Task: estimate the r²SCAN result for B3P2Sb (P3m1) ((0001)-plane biaxial strain: -0.5%).
Answer: lattice constant a 3.366 Å, lattice constant c 8.330 Å, density 4.392 g/cm³, mean distance to the nearest neighbour 1.991 Å, shortest distance from P to its first shell of neighbours 1.917 Å and longest distance from P to its first shell of neighbours 2.044 Å

Q: What does PET-OMat-S (machine-learned potential) give for Rb2HfBr6 (I4/m)?
A: The formation energy is -1.80 eV/atom.

Q: What does rev-vdW-DF2 give for LaNiCuGa (R3m) (uniaxial strain ε = +3% along [1-100])?
A: The density of states within about 0.2 eV of the Fermi level is 0.712 states/eV per atom and the mean Fermi velocity is 3.830 10⁵ m/s.

Task: estimate the HSE06 result for Ag2HgGeS2TeSe (P1) (remark: doubtful).
Answer: hole mass (harmonic mean over directions) 0.703 m_e

Task: estimate the PBEsol result for SrSnSeO6 (P312).
Answer: shear modulus (Hill average) 47.88 GPa, Young's modulus (Hill average) 124.1 GPa, elastic constant C11 226.5 GPa, elastic constant C12 109.9 GPa and elastic constant C13 52.00 GPa

Task: estimate the MACE-MPA-0 (machine-learned potential) result for Sr2RuHgO6 (C2/m).
Answer: lowest optical phonon at the zone centre (negative if imaginary) 53.16 cm⁻¹

Q: What does HSE12s give for Y4Zr4PbSb3 (I4mm)?
A: The density of states within about 0.4 eV of the Fermi level is 0.662 states/eV per atom and the energy of mixing from YZrPb and YZrSb in the P4/nmm structure is -1.011 meV/atom.

Q: What does r²SCAN give for CrP2 (P-6m2) (remark: doubtful: the gap is so narrow that the bands may be inverted)?
A: The hole mass (harmonic mean over directions) is 0.584 m_e.

Q: What does HSE06 give for K6Hg3O (C2/m)?
A: The volume is 39.4 Å³/atom.

Task: estimate the PBEsol result for GdSiO (C2/m) (uniaxial strain ε = +1% along [11-20]).
Answer: net magnetic moment 0.00 μB/atom

Task: estimate the optB86b-vdW result for YTi2 (R-3m).
Answer: formation energy 0.25 eV/atom

Task: estimate the PET-MAD-S 1.6 (machine-learned potential) result for hexagonal TaB2 ((10-10)-plane biaxial strain: +2.4%) (remark: without LO-TO splitting).
Answer: highest zone-center phonon frequency 854 cm-1